Formula; Symmetry; Theory; Calculated band gap Eg [eV]
TiNbGe; I4/mmm, No. 139; r²SCAN; 0.00